DFT results

Q: What does LDA give for Mn2Fe3Co3 (R-3m) (remark: doubtful: it includes the strain energy of another functional's geometry)?
A: The energy of mixing ΔE_mix (reference states: MnFe3 and MnCo3, both in space group R-3m) is -21.07 meV per atom.

Task: estimate the PBE result for HfTiO4 (I41/a) (remark: doubtful: it includes the strain energy of another functional's geometry).
Answer: energy of mixing ΔE_mix (reference states: HfO2 and TiO2, both in space group P42/nmc) -65.21 meV per atom

Q: What does r²SCAN give for the (11-20) surface of TiNbInC (P-6m2) (7.9 Å film)?
A: The N(E) within ~0.2 eV of EF is 0.498 states/eV per atom.

Task: estimate the PBE result for Ga substituting for Nb in NbC (F-43m) (1 in 16).
Answer: N(E) within ~0.4 eV of EF 0.490 states/eV per atom

Task: estimate the r²SCAN+rVV10 result for WMo2 (Cmmm).
Answer: N(E) within ~0.2 eV of EF 0.466 states/eV per atom

Task: estimate the HSE06 result for a sheet of BiSbS3 (R3m) (2 layers) (remark: doubtful).
Answer: VBM depth below vacuum 6.11 eV

Q: What does rVV10 give for Hf2SSe2Te (P3m1) (remark: doubtful)?
A: The N(E) within ~0.4 eV of EF is 0.156 states/eV per atom.

Q: What does HSE06@PBE give for NaBaPdH3 (P63/mmc)?
A: The calculated bandgap is 2.41 eV.

Task: estimate the PBEsol result for RuNiGe2 (Pmn21) (remark: doubtful: it includes the strain energy of another functional's geometry).
Answer: E_form -0.27 eV atom⁻¹

Q: What does PBE give for HfZrN2 (Pmmn)?
A: The bulk modulus is 252 GPa.

Task: estimate the rev-vdW-DF2 result for a 2D sheet of SnGeS2 (P21/m) (1L).
Answer: VBM depth below vacuum 5.01 eV

Q: What does r²SCAN give for Cd4HgTe5 (Imm2)?
A: The volume per atom is 35.3 Å³/atom.

Task: estimate the PBE result for the MgZn2S3(010) surface (Cm) (d_slab = 5.7 Å).
Answer: VBM depth below vacuum 5.74 eV

Task: estimate the PBE result for HfWN2 (P-6m2).
Answer: cell parameter a 2.947 angstrom and cell length c 5.908 angstrom

Task: estimate the PBE result for the CdHgZnSe3(11-20) surface (P3m1) (d_slab = 8.6 Å).
Answer: calculated lowest direct bandgap 1.101 eV

Task: estimate the WC result for BeZn (R-3m).
Answer: N(E) within ~0.4 eV of EF 0.187 states/eV per atom

Q: What does r²SCAN+rVV10 give for the (100) surface of MgSc2Ga2 (P4/mbm) (3.6 Å film)?
A: The vacuum work function is 3.41 eV.

Q: What does HSE03 give for Ge2Bi2S5 (Cm)?
A: The calculated bandgap is 0.83 eV.

Q: What does r²SCAN give for the tetragonal TlInTe2(100) surface (I4/mcm) (d_slab = 12.6 Å)?
A: The E_vac − E_CBM is 4.40 eV.

Task: estimate the PBEsol result for LiGa3 (Pm-3m).
Answer: N(E) within ~0.2 eV of EF 0.343 states/eV per atom and mean carrier speed at the Fermi energy 12.38 10⁵ m/s

Q: What does r²SCAN+SOC give for Hf-site Ti (next to 3 C and 3 N) in Hf2ZrCN2 (P3m1) (site fraction 1/8) (remark: doubtful: it includes the strain energy of another functional's geometry)?
A: The substitution energy E_sub is 0.27 eV.

Task: estimate the PBE result for the ZrTi3N4(11-20) surface (R-3m) (d_slab = 7.7 Å).
Answer: N(E) within ~0.2 eV of EF 0.513 states/eV per atom

Q: What does PBEsol give for the (010) surface of Cu2InAlO4 (C2/m) (6.1 Å film)?
A: The E_vac − E_CBM is 4.32 eV.

Task: estimate the PBEsol result for CsKSe3 (Cm).
Answer: calculated bandgap 0.63 eV

Task: estimate the PBEsol result for the (11-20) surface of NiFe (P-6m2) (4.9 Å film).
Answer: magnetization M 1.77 Bohr magnetons per atom

Q: What does PBEsol give for the GaAl3N4(100) surface (Pmn21) (d_slab = 4.7 Å)?
A: The average nearest-neighbor distance is 1.833 angstrom, the distance between the top and bottom atomic planes of the slab is 3.247 angstrom and the closest atom–atom distance is 1.797 angstrom.

Task: estimate the PBE result for Mg8LaPr3 (P-4m2).
Answer: E_form -0.11 eV atom⁻¹

Task: estimate the PBE+U result for a sheet of Cr4O4Br3Cl.
Answer: magnetization M 1.00 Bohr magnetons per atom

Task: estimate the PBE result for the (101) surface of φ-AgIn2 (I4/mcm) (8.9 Å film).
Answer: vacuum work function 3.92 eV

Q: What does PBE give for Hf-site Sc in rock-salt HfC (site fraction 1/16)?
A: The cell parameter a is 4.648 angstrom, the average distance from the impurity site to the 6 nearest atoms is 2.345 angstrom and the volume change per atom is 0.036 %.

Task: estimate the r²SCAN result for the (010) surface of orthorhombic NiGe (Pnma) (3.4 Å film) (remark: doubtful: it includes the strain energy of another functional's geometry).
Answer: surface energy 1.33 J/m^2

Q: What does PBE0 give for K4Na4O2ICl3 (Amm2) (remark: doubtful: it includes the strain energy of another functional's geometry)?
A: The energy of mixing ΔE_mix (reference states: K2Na2OI2 and K2Na2OCl2, both in space group I4/mmm) is 10.16 meV per atom.